Computed values

Crystal; Symmetry; System; Method; Distance between Ca and its nearest O neighbour [Å]; Bond-stretching force constant k between Ca and its nearest O neighbor [eV/Å²]; Distance from Ca to each of its 2nd to 4th closest O neighbours [Å]; Ca–O stretching force constant for the 2nd to 4th nearest O atoms [eV/Å²]; Ca–O distance (5th nearest O atom) [Å]; Bond-stretching force constant k between Ca and its 5th closest O atom [eV/Å²]
rhombohedral GaInO4Zn; R3m; Ca_Zn defect, ordered approximant, zero net defect charge; DFT-r2SCAN; 2.17; 7.1; 2.21; 6.2; 2.42; 1.5